Simulation summary

compound & space group & case & lab value & theory & remark & result \\
\hline
matlockite-type BiOBr & - & biaxially strained by -4.5% in the (001) plane, cell otherwise fixed & unstrained BiOBr (P4/nmm): smallest direct gap = 3.0 eV (293 K, optical absorption) & MN15 & - & calculated direct band gap 5.342 eV; median optical transition energy 8.511 eV \\
Ru3Ir4Co & Amm2 & +1.5% uniaxial strain along [100] & - & PBEsol & - & density of states N(E) averaged over approximately E_F ± 0.2 eV 1.075 states/eV per atom; E(ε) − E(0) 4.256 meV/atom; uniaxial tensile stress (negative in compression) 6.514 GPa \\
ordered Sn0.2Ge0.4Si0.4 & Imm2, #44 & +4.5% uniaxial deformation along [100] & - & PBEsol & - & density of states N(E) averaged over approximately E_F ± 0.2 eV 0.067 states/eV per atom; E(ε) − E(0) 15.09 meV/atom; uniaxial tensile stress (negative in compression) 4.408 GPa \\
AlAuSe2 & R-3m, #166 & - & - & LDA & - & average volume per atom 22.0 Å3/atom \\
OsKCsO4 & I-4, #82 & - & - & r2SCAN & - & C33 19.52 GPa; C44 1.33 GPa; polycrystalline Poisson's ratio ν (Hill average) 0.412; longitudinal sound speed in the polycrystalline material 2.278 km/s; transverse sound velocity v_t of the polycrystalline aggregate 0.883 km/s; Debye temperature from elastic constants 101.0 K \\
PtAgKF6 & P312, #149 & ε_biax = +2% in the (0001) plane & - & r2SCAN & - & calculated band-gap energy 2.42 eV \\
CdCu2SiSe4 & I-42m, #121 & - & - & HSE06 & doubtful: it includes the strain energy of another functional's geometry & E_f -0.53 eV atom⁻¹ \\
Zn2Co2La & I4/mmm, #139 & - & - & PBEsol+DMFT & - & maximum long-time d-shell magnetic moment in the paramagnetic phase 0.343 Bohr magnetons; highest instantaneous on-site magnetic moment of the d electrons 1.433 Bohr magnetons; ratio of the quasiparticle effective mass to the band mass 1.554 \\